Task: estimate the DFT-HSE06 result for orthorhombic YAuSnS3 [Pnma, no. 62].
Answer: calculated band-gap energy 0.87 eV

Task: estimate the DFT-r2SCAN result for monoclinic Cs4Nb3Si4O17 [C2/m, no. 12].
Answer: minimum Si–O interatomic distance 1.62 Å, minimum Nb–O interatomic distance 1.93 Å and minimum Cs–O interatomic distance 2.82 Å

Q: What does DFT-r2SCAN give for FeNi2InN [P4/mmm]?
A: The ħω_p is 2.73 eV, the root-mean-square Fermi velocity is 4.00 ×10⁵ m/s, the ρλ is 27.5 ×10⁻¹⁶ Ω m², the lowest plasma frequency ωp is 2.67 eV, the maximum plasma frequency is 2.85 eV and the ρλ product along the best axis is 23.7 ×10⁻¹⁶ Ω m².

Q: What does r²SCAN+rVV10 give for monoclinic C10H8Cl2Cu2N2 [P21/c, no. 14]?
A: The elastic stiffness C44 is 3.8 GPa, the elastic stiffness C55 is 7.7 GPa, the elastic stiffness C66 is 2.5 GPa, the elastic stiffness C15 is -0.8 GPa, the elastic stiffness C25 is -6.1 GPa and the elastic stiffness C35 is 4.4 GPa.

Task: estimate the DFT-r2SCAN result for tetragonal Pd2CrSe4 [P4122, no. 91].
Answer: bulk modulus B 89 GPa

Q: What does DFT-r2SCAN give for tetragonal La2IrZn3Ga4 [P-4m2, no. 115]?
A: The mean atoms-in-molecules (AIM) charge on La is 1.50 e, the mean atoms-in-molecules (AIM) charge on Ir is -1.32 e, the mean atoms-in-molecules (AIM) charge on Zn is -0.26 e and the mean atoms-in-molecules (AIM) charge on Ga is -0.22 e.

Q: What does r²SCAN+rVV10 shifted to the HSE06 gap give for monoclinic LiBeInBr4 [P21/m, no. 11]?
A: The direct absorption edge (α = 1 μm⁻¹) is 4.48 eV, the calculated absorption edge offset above Eg is 0.30 eV, the direct absorption edge (α = 10 μm⁻¹) is 4.59 eV, the direct absorption coefficient at 589 nm is 0.00 per μm and the ideal solar conversion efficiency of a 0.5 micron thick PV cell without phonon-assisted absorption is 0.0 %.

Q: What does DFT-r2SCAN give for RbBeVO4 [Pna21]?
A: The average electron effective mass is 4.80 m_e.

Q: What does DFT-r2SCAN give for V6NiRh [Pm-3]?
A: The calculated band-gap energy is 0.00 eV.

Task: estimate the DFT-r2SCAN result for monoclinic Pd8PtAl2 [C2/m, no. 12].
Answer: real part of the dielectric function at 633 nm -11 and ε″(633 nm) 23

Q: What does r²SCAN+rVV10 give for hexagonal lanthanum fluoride selenide (LaSeF) [P63/mmc, no. 194]?
A: The mean atoms-in-molecules (AIM) charge on La is 2.06 e, the mean atoms-in-molecules (AIM) charge on Se is -1.25 e and the mean atoms-in-molecules (AIM) charge on F is -0.81 e.

Task: estimate the r²SCAN+rVV10 result for triclinic C12H11Br2NO4 [P-1, no. 2].
Answer: mean atoms-in-molecules (AIM) charge on C 0.44 e, mean atoms-in-molecules (AIM) charge on H 0.09 e, mean atoms-in-molecules (AIM) charge on O -1.20 e, mean atoms-in-molecules (AIM) charge on N -1.26 e and mean atoms-in-molecules (AIM) charge on Br -0.05 e